HfCuGe (hafnium copper germanide) [I4/mmm] was studied in DFT (PBEsol), where its cell volume per atom equals 15.6 Å^3/atom.
Experiment gives CdSe (wurtzite, P63mc) an ionisation energy of 6.62 eV ((110) face, photothreshold). the zinc-blende cadmium selenide(110) surface (film thickness 4.3 Å) was studied in PBEsol+D3(BJ), where its E_vac − E_VBM equals 5.76 eV.
Neutral interstitial C in B1 P1 Ta2 [R-3m] (supercell of 28 atoms) was studied in DFT (PBEsol), where its electronic density of states near the Fermi level (within about 0.4 eV) equals 0.350 states/eV per atom.
HfW3O8 (hafnium tungsten oxide) [C2/m] was studied in DFT (PBEsol), where its calculated E_gap equals 0.00 eV.
A free-standing 2D crystal of Nb1 S1 Te3 W1 was studied in DFT (LDA) (remark: doubtful), where its electronic density of states near the Fermi level (within about 0.4 eV) equals 0.538 states/eV per atom.
When GaP (F-43m) is measured, the band gap is 2.3 eV (p-type). A Pb dopant on a Ga site in gallium phosphide (1 in every 16 substituted) was studied in PBE+D3, where its calculated largest gap near EF equals 0.836 eV and its calculated energy separation between the highest filled and lowest empty states equals 0.000 eV.
Within MACE-MPA-0 (machine-learned potential), KCuMnS2 (potassium copper manganese sulfide) [I-4m2] is found to have a softest optical mode frequency at q = 0 (negative if unstable) of 40.59 cm⁻¹.
The (11-20) surface of wurtzite InN [P63mc] (5.3 Å film) was studied in DFT (PBEsol), where its E_vac − E_VBM equals 5.28 eV.